Calculated properties

Mg5HfPt6 (Cmmm) by r2SCAN -> interband ε2 (3 eV) 11, interband ε2 (5 eV) 6.5